DFT results

At the r²SCAN with HSE06 band edges level, Zn on Sc's site in ScF3 (space group Pm-3m) shows a zero-phonon energy for electron capture at a centre of charge 0 of 5.63 eV, a relaxation energy E_rel (electron capture, initial charge 0) of 1.68 eV, a mean energy of the phonons coupled to electron capture by a center of charge 0 of 74 meV, a HR factor S, lower limit (e⁻ capture, charge state 0) of 22.7, a classical energy barrier to non-radiative electron capture by the defect in charge state 0 of 2.32 eV and a PL band maximum ħω_max for radiative capture of a CBM electron in charge state 0 of 3.95 eV.